Simulation summary

## nitrogen dangling bond with two Si neighbours and one Ga neighbour plus an added H atom, near the interface of Si3N4 grown on the polar faces of Al0.25Ga0.75N, 1.3 Å into the amorphous Si3N4 from interface 1, the metal face, (0001), of Al0.25Ga0.75N against Si3N4
HISS results
remark: one site in one model; shallow levels aren't counted; a lower structure may be missing; a form with H as a separate proton is probably lower
stable charge across the gap of Al0.25Ga0.75N: 0.00 e